An In atom (bonded to 4 O and 1 H; to 5 O without the defect; 1.97 Å from the defect) at an O vacancy holding one H (charge +1; as H on metal; the missing O was bonded to 4 In; nearest metals In at 2.2 Å, In at 2.3 Å, In at 2.5 Å, In at 2.5 Å and Ga at 3.5 Å) in InGaZnO4 in a low-density amorphous state at 5.53 g/cm³ was studied in DFT (r2SCAN) (remark: such values missed their lab check, which had only other elements; a learned potential made the glass), where its C_Q(¹¹⁵In) equals 216 MHz and its electric field gradient asymmetry parameter equals 0.33.
a short-circuited Pt(111)/wurtzite Al0.67Sc0.33N(0001)/Pt(111) capacitor (8 cation planes thick, ordered alloy with zigzag chains of the rarer cation, at -2% biaxial strain, fcc Pt strained to fit the film, abrupt single-domain model, planes counted from the interface that the polarization points away from) was studied in r²SCAN+rVV10 (remark: not checked against measurements), where its average atoms-in-molecules (AIM) charge per cation in cation layer 1 equals 2.22 e, its average atoms-in-molecules (AIM) charge per cation in cation layer 2 equals 2.22 e, its average atoms-in-molecules (AIM) charge per cation in cation layer 3 equals 2.22 e, its average atoms-in-molecules (AIM) charge per cation in cation layer 4 equals 2.22 e, its average atoms-in-molecules (AIM) charge per cation in cation layer 5 equals 2.22 e and its average atoms-in-molecules (AIM) charge per cation in cation layer 6 equals 2.22 e.
A Zn atom (bonded to 4 O; to 3 O without the defect; 2.35 Å from the defect) at an O vacancy (charge 0; the missing O was bonded to 2 In and 2 Zn; nearest metals In at 1.7 Å, Zn at 2.3 Å, In at 2.5 Å, Zn at 2.6 Å and Zn at 3.1 Å) in amorphous indium zinc oxide with an atomic In:Zn ratio of 1:3 was studied in DFT (r2SCAN) (remark: not checked against measurements; a learned potential made the glass; it may ionize in a larger cell; includes a lasting rearrangement of the glass; with the core hole its sign may differ), where its Zn 1s XPS binding energy shift (initial-state approximation) referenced to the mean of all Zn sites in the defect-free film equals 0.57 eV and its initial-state chemical shift of the Zn 1s XPS binding energy from the same atom's defect-free value equals -0.64 eV.
Within RPBE on rescaled PBEsol geometries, the (5 -1 1) surface of Cu (Fm-3m) (unreconstructed, vicinal to (100)) (remark: not checked against measurements) is found to have an E_vac − EF of 4.26 eV.
Within DFT (r2SCAN), an unsupported (111) film with a thickness of 2.45 nm, made of cobalt disilicide (Fm-3m, cubic) (24 atomic layers, both faces Si-terminated and cut 0.77 Å above the next Co layer) (remark: this method missed its lab check on elements' work functions) is found to have a WF of 5.24 eV.
Within r²SCAN+rVV10, an m-Hf0.5Zr0.5O2 (-111) slab in vacuum (P21/c, 6 cation layers) (Hf and Zr in alternate planes, 2×1 cell, bare) (remark: not checked against measurements; the k-mesh can miss a band edge) is found to have an E_vac − E_CBM(bulk) averaged over both faces of 2.95 eV.
Within PBE0-D3(BJ)//ωB97X-D3(BJ), the gas-phase dissociative ionization e⁻ + Pt(CO)2(CNMe) → Pt(CO)2⁺ + CNMe + 2 e⁻ (CNMe: methyl isocyanide) (remark: not checked against measurements) is found to have a 0 K thermochemical threshold energy of 10.33 eV.
the reaction Rh(chd)* → Rh(cyclo[CH2CHCHCHCHCH])* + H* on Rh(111) (chd: 1,3-cyclohexadiene) was studied in rev-vdW-DF2 (remark: this method puts whole depositions too far uphill), where its reaction energy E_rxn, non-interacting separate adsorbates equals -0.45 eV.
Within r²SCAN+rVV10, the reaction SiH3Cl(g) → SiH2Cl* + H* (dissociative adsorption) at facing atoms of two dimer rows (bare Si and bare Si) on bare Si(001) slab with 2×1 surface periodicity (2.36 nm² cell) is found to have a change in outward electric dipole moment per cell on forming the activated complex from the unreacted surface of 0.12 e Å, a Hirshfeld partial charge of the reacting H at the TS of -0.07 e and a change in the cell's outward dipole (with the products adsorbed, from the surface before the step) of 0.37 e Å.
Within rev-vdW-DF2//r²SCAN+rVV10, the etch step *MoCl3 + *Cl → MoCl4(g) (the Mo is an adatom, and takes Cl from the terrace) on Mo(110) with 3.6 Cl/nm² on the terrace (1.12 nm² cell) (remark: not checked against measurements) is found to have a reaction energy with the product kept adsorbed in its lowest-energy geometry found of -0.12 eV.
Within ωB97M-V//PBE0-D3(BJ), the gas-phase reaction [B(SMe)3]2 → 2 B(SMe)3 (remark: not checked against measurements; the dimer is a loose pair) is found to have an enthalpy change of dissociation at 298 K of 36.3 kJ mol⁻¹, a ΔG_rxn at 298 K and 1 bar of -17 kJ mol⁻¹, a ΔG_rxn at 500 K and 1 bar of -57 kJ mol⁻¹ and a ΔG_rxn at 700 K and 1 bar of -96 kJ mol⁻¹.
WNiP2 (P63/mmc, hexagonal) (r2SCAN structure) was studied in LAK + Boltzmann transport with a constant relaxation time (remark: the same calculation in r2SCAN missed its lab check on Hall coefficients for a constant mean free path), where its ordinary RH at 295 K (H ∥ a, low-field limit, negative if electron-like) equals 2.81 ×10⁻¹⁰ m³/C, its ordinary part of the weak-field Hall coefficient at 295 K for H//c (RH < 0 if electron-like) equals -10.6 ×10⁻¹⁰ m³/C and its low-field ordinary Hall constant at 295 K, averaged over field directions (positive if hole-like) equals -1.66 ×10⁻¹⁰ m³/C.
Within RPBE on r²SCAN geometries, Co on the Mo site (CoMo) in dimolybdenum carbide (Pbcn, orthorhombic) is found to have a Co site moment, m(Co) of 0.61 Bohr magnetons.
Within hybrid DFT (HSE06), P on O's site in alpha-quartz SiO2 (P3221) (charge 0, spin 1/2, about C1 symmetry, nucleus: P with 2 Si at 2.16 to 2.17 Å, part of the defect and with the most spin) is found to have a ∫(ρ↑ − ρ↓) dV over the atom's Voronoi cell of 0.791 electrons, an integrated s spin density inside the atomic PAW sphere of 0.014 electrons, a net p-electron spin within the atom's projector augmented-wave sphere of 0.418 electrons and a Nd↑ − Nd↓ in the atom's PAW sphere of 0.002 electrons.
Hf0.5Zr0.5O2 (polar orthorhombic Pca2₁) doped with Co on 9.38% of the cation sublattice and charge-balanced by vacancies on 4.69% of O sites (stress-free, one quasi-random Zr15Hf14Co3O61 cell) was studied in DFT (r2SCAN) (remark: not checked against measurements), where its lattice parameter a equals 5.220 Å, its b equals 5.054 Å and its cell length c equals 5.079 Å.
Within DFT (r2SCAN), an O atom (bonded to 3 Ga at 1.91 to 1.95 Å) in amorphous gallium zinc oxide with an atomic Ga:Zn ratio of 5:1 (defect-free, quenched sample 1) (remark: such values missed their lab check; a learned potential made the glass; the sign means little, as η is near 1) is found to have a NQCC C_Q for ¹⁷O of 3.60 MHz and an electric field gradient asymmetry parameter of 0.98.